Computed values

When a neutral vacancy on the B sublattice (VB) in cubic Ca4LiB3N6 in Im-3m (vs. pure elements, 28 atoms/cell) is calculated with SevenNet-0 (machine-learned potential), the formation energy E_f is 4.36 eV.